According to r2SCAN, monoclinic Na5YbTaP4 (space group Cc) has an average Bader volume of Na of 10.5 Å³, an average Bader volume of Yb of 18.0 Å³, an average Bader volume of Ta of 16.2 Å³ and an average Bader volume of P of 43.1 Å³.
At the r2SCAN level, rhombohedral CeZr2N4 (space group R-3m) shows an average Bader volume of Ce of 15.9 Å³, an average Bader volume of Zr of 11.2 Å³ and an average Bader volume of N of 13.5 Å³.
At the r2SCAN+U level, natrochalcite-type RbCu2H3Se2O10 shows an average Bader volume of Rb of 23.7 Å³, an average Bader volume of Cu of 9.3 Å³, an average Bader volume of H of 2.1 Å³, an average Bader volume of Se of 8.2 Å³ and an average Bader volume of O of 15.0 Å³.
According to r2SCAN, tetragonal Y2AlGe2 (space group P4/mbm) has an average Bader volume of Y of 16.4 Å³, an average Bader volume of Al of 18.4 Å³ and an average Bader volume of Ge of 27.1 Å³.
According to r2SCAN, orthorhombic ZrNbSi2 (space group Pmc21) has an average Bader volume of Zr of 13.9 Å³, an average Bader volume of Nb of 16.0 Å³ and an average Bader volume of Si of 17.9 Å³.
At the r2SCAN level, Mg2Rh3Al9 (space group C2/c) shows an average Bader volume of Mg of 6.3 Å³, an average Bader volume of Rh of 37.0 Å³ and an average Bader volume of Al of 11.1 Å³.
At the r2SCAN level, orthorhombic K2LiTiP2 (space group Ibam) shows an average Bader volume of K of 22.8 Å³, an average Bader volume of Li of 3.9 Å³, an average Bader volume of Ti of 12.1 Å³ and an average Bader volume of P of 40.8 Å³.
According to r2SCAN+rVV10, monoclinic Cs2Np2PuTe6 (space group C2/m) has an average Bader volume of Cs of 40.7 Å³, an average Bader volume of Np of 23.6 Å³, an average Bader volume of Pu of 22.6 Å³ and an average Bader volume of Te of 49.0 Å³.